At the transition-state theory on rev-vdW-DF2//r²SCAN+rVV10 level, dichlorobis(cyclopentadienyl)hafnium adsorbed on a full inhibitor layer of bis(dimethylamino)dimethylsilane (bound by SiMe2(NMe2)2 + H* → SiC4H12N* + C2H7N; 2.1 per nm²), less one molecule per cell, on amorphous SiO2 with 4.1×10¹⁴ OH/cm² (1.45 nm² slab cell, gas phase at 10 Pa) (remark: not checked against measurements; one patch of a glass that a learned potential made; the reference layer relaxed to a lower form; the slab has a lower form; with estimated vibrations) shows a log10 of the equilibrium site occupancy (fraction of sites) by the intact molecule at 250 °C, neglecting reactions of -6.9.